Calculated properties

crystal	symmetry	case	theory	remark	energy of substitution [eV]
SrSnO3	Imma	Ir substituting for Sr, 1 in 8	HSE06	doubtful: it includes the strain energy of another functional's geometry	9.95